First-principles data

Sc4La (I4/m); DFT-PBEsol (remark: doubtful); electron-phonon resistivity at 300 K 136.3 uOhm cm